Simulation summary

With r2SCAN ΔSCF, we obtain for the complex formed by a Ge-for-La substitution and a vacant La site (GeLa–VLa) in hexagonal lanthanum sesquioxide (P-3m1, trigonal) (charge -2, atom: O with 1 Ge at 1.76 Å and 3 La at 2.53 to 3.06 Å, 1.8 Å from the defect) (remark: such values missed their lab check) an O 1s core-level shift relative to the same site in the perfect crystal of 0.82 eV, an O 1s core-level shift with respect to the site-averaged pristine bulk value of 0.96 eV, an initial-state contribution to the O 1s core-level shift relative to the same site in the perfect crystal of 0.52 eV and a final-state contribution to the O 1s core-level shift relative to the same site in the perfect crystal of 0.30 eV. Calculations on the 48 In atoms in amorphous In-Ga oxide (In:Ga = 2:1) (defect-free, quenched sample 5) with r2SCAN (remark: not checked against measurements; a learned potential made the glass) yield an initial-state σ(ΔE_B) of In 1s across atoms of 0.28 eV, a most negative In 1s core-level binding-energy shift from the average (initial-state approximation) of -0.48 eV and a highest In 1s binding energy shift from the atoms' average in the initial-state approximation of 0.72 eV. With transition-state theory on HSE06-D3(BJ)//r2SCAN+rVV10 with a ωB97M-V cluster correction, we obtain for the etch step (*O)SiF3 + H2O(g) → *OH + SiF3(OH)(g) (H2O breaking the last Si-O back bond; once the site has reacted with 1 HF) on α-quartz SiO2(0001) with 9.7 F per nm² (1.44 nm² cell) (remark: r2SCAN+rVV10 missed its lab check on barriers) a log₁₀ of the barrier-crossing rate (s⁻¹ per free site) from the gas phase at 25 °C and 1 Torr of -13.8, a log₁₀ of the barrier-crossing rate (s⁻¹ per free site) from the gas phase at 250 °C and 1 Torr of -7.3, a log₁₀ of the barrier-crossing rate (s⁻¹ per free site) from the gas phase at 600 °C and 1 Torr of -3.7, a log₁₀ of the surface reaction rate constant k (s⁻¹) from the adsorbed state at 25 °C of -7.9 and a log₁₀ of the surface reaction rate constant k (s⁻¹) from the adsorbed state at 250 °C of 0.1. With r2SCAN+rVV10//rev-vdW-DF2, we obtain for the reaction SiH2Cl2* → SiHCl2* + H* on Si-terminated MnP-type RhSi(011) (axes b < a < c) precovered with 8.8 Cl per nm² (1.58 nm² cell) (remark: the same calculation in rev-vdW-DF2 missed its lab check on clean surfaces' barriers) a transition-state energy relative to the adsorbed reactant of 0.90 eV and an energy of the activated complex relative to the reactant in the gas phase of 0.55 eV. Calculations on Mn on Ga's site next to interstitial Be in wurtzite GaN (P63mc) (charge +1, spin 5/2, about Cs symmetry, nucleus: Ga with 4 N at 1.90 to 1.96 Å, 3.0 Å from the atom with the most spin, mean of 2 alike) with HSE06 (remark: the isotropic part lacks core polarization) yield an isotropic hf interaction constant a of ⁶⁹Ga of 7.67 MHz and a Ga-69 dipolar hyperfine constant A_dip (A∥ = A_iso + 2A_dip) of 0.76 MHz. With r2SCAN, we obtain for an added Co atom in orthorhombic dinickel silicide (Ni2Si) (Pnma, orthorhombic) (Ni-site kick-out, with the displaced Ni kept in the cell) a net Bader charge of cobalt of 0.01 e, an atomic magnetic moment of cobalt of 0.91 Bohr magnetons, a relaxation volume of 17.7 Å^3, a nearest Co–Si separation of 2.33 Å and a nearest Co–Ni separation of 2.56 Å. Calculations on the SnCl4···CH3CH2OH precursor complex on the gas-phase protolysis pathway to Sn(CH3CH2O)Cl3 + HCl (spin-zero state) with ωB97X-D3(BJ) yield a Sn-Cl internuclear distance for the bond broken in going from reactants to products of 2.31 Å, a bond order (Mayer) of the Sn–Cl bond broken on going from reactants to products of 0.96, a H-O internuclear distance for the bond broken in going from reactants to products of 0.97 Å, a bond order (Mayer) of the H–O bond broken on going from reactants to products of 0.94, a Sn-O bond distance (bond that forms during the reaction) of 2.36 Å and a Mayer bond order (MBO) of the Sn–O bond created during the reaction of 0.28. Calculations on a Mo-for-In substitution (MoIn) in cubic ordered In0.25Al0.75As (P-43m, cubic) (ordered phase of the alloy) with DD-RSH-CAM yield a Mo–As nearest-neighbour bond length for charge +1 of 2.48 Å, a displacement of Mo from the lattice site in charge state +1 of 0.02 Å, a Mo–As nearest-neighbour bond length for charge 0 of 2.52 Å and a displacement of Mo from the lattice site in charge state 0 of 0.11 Å.